Simulation summary

Compound & Space group & Case & Theory & Remark & Electron effective mass [m0] & lab value \\
\hline
ordered Sc$_{0.5}$In$_{0.5}$N & P-3m1, trigonal & - & GGA-PBEsol & - & 0.39 & - \\
ordered PbZr$_{0.5}$Hf$_{0.5}$O$_{3}$ & Pmm2, orthorhombic & +2% biaxial strain in the (001) plane, other dimensions held & r²SCAN & - & 0.34 & - \\
Al1 B3 N4 & Imm2, orthorhombic & at 0.5 GPa & PBE+D3(BJ) & - & 0.62 & - \\
Al1 O6 Sc3 & R3, rhombohedral & +3% uniaxial strain along [0001] & AM05 & doubtful & 2.35 & - \\
silicon dioxide & P6$_{3}$22, hexagonal & +0.75% biaxial strain in the (11-20) plane & GGA-PBE & - & 0.56 & SiO2 (amorphous): electron mass = 0.5 m_e (film, tunnelling effective mass, thermally grown thin oxide, Fowler-Nordheim tunnelling) \\
La3YO6 & P3m1 & -1% uniaxial strain along [1-100] & GGA-PBE & doubtful & 1.59 & - \\
Ta2O5 & Pmmn & +1.5% biaxial strain in the (100) plane & GGA-PBE & doubtful & 0.52 & - \\
silicon carbide & P-6m2, hexagonal & - & GFN1-xTB (tight binding) & - & 0.84 & SiC (phase not stated): electron mass = 0.6 m_e \\